Computed values

| Crystal | Theory | Remark | Static dielectric constant |
|---|---|---|---|
| amorphous Al73Hf27 oxynitride with 47% N | r2SCAN | a learned potential made the glass | 13.7 |
| 52ZrO₂-28HfO₂-20TiO₂ glass (mol%) | r2SCAN | a learned potential made the glass | 22.6 |
| Si₃₁Se₅₀Te₁₉ glass | r2SCAN | a learned potential made the glass | 7.15 |
| amorphous Y86Hf14 oxide | r2SCAN | a learned potential made the glass | 18.6 |
| Ge₈In₇Se₆₇Te₁₈ glass | r2SCAN | a learned potential made the glass | 15.5 |
| 66.7SiO₂-19.3Na₂O-14B₂O₃ glass (mol%) | r2SCAN | a learned potential made the glass | 5.07 |
| Si₀.₈₃Al₀.₁₇O₀.₅₇₂N₀.₈₉₅ glass | r2SCAN | a learned potential made the glass | 7.35 |
| Ge₃₀Si₁₆Se₅₄ glass | r2SCAN | a learned potential made the glass | 13.4 |